rhombohedral Ho1 Te2 Tl1 [R3̄m, no. 166] / r²SCAN+rVV10 (remark: 4f levels left out) / calculated VBM–CBM gap 0.78 eV
hexagonal ordered Ba₁.₅Sr₁.₅Ag₂Te₇(112̄2) surface [P6₃/m, no. 176] / r²SCAN+rVV10 / surface formation energy 0.49 J m-2